Calculated properties

compound & theory & remark & result \\
\hline
interface between a-SiO$_2$ and Ga$_{0.75}$Al$_{0.25}$N(0001) & r2SCAN with HSE06 band edges & a learned potential made the glass; doubtful; this method missed its lab check & internal photoemission threshold 6.37 eV \\
Cu$_3$Sn(100)/Pd$_4$S(110) stack & r2SCAN+rVV10 & - & work of separation 3.12 J m-2; shortest interfacial contact distance 2.57 Å; work function of the film minus that of the substrate -0.06 eV \\